First-principles data

Task: estimate the PET-OMat-S (machine-learned potential) result for NbWCoAl6 [P2] (remark: without LO-TO splitting).
Answer: highest zone-center phonon 409 cm⁻¹

Q: What does PET-OMAD-S (machine-learned potential) give for ZrAuSn [P-6m2] (remark: without LO-TO splitting)?
A: The highest zone-center phonon is 194 cm⁻¹.

Q: What does PET-OMat-S (machine-learned potential) give for Ta7Cu6 [R-3m] (remark: without LO-TO splitting)?
A: The highest zone-center phonon is 302 cm⁻¹.

Q: What does rVV10 give for C2H9N11O8 [C2/c] (at 1 GPa) (remark: without LO-TO splitting)?
A: The highest zone-center phonon is 3491 cm⁻¹.

Q: What does PET-MAD-S 1.6 (machine-learned potential) give for PbAg2SnS4 [Imma] (remark: without LO-TO splitting)?
A: The highest zone-center phonon is 265 cm⁻¹.

Task: estimate the HSE06 result for V3Cu [Cmmm] (remark: without LO-TO splitting).
Answer: highest zone-center phonon 246 cm⁻¹

Q: What does PET-OMAD-S (machine-learned potential) give for Ag7In [Pmmm] (remark: without LO-TO splitting)?
A: The highest zone-center phonon is 172 cm⁻¹.

Task: estimate the r2SCAN result for Y2HgAl [P4/mmm] (remark: without LO-TO splitting).
Answer: highest zone-center phonon 238 cm⁻¹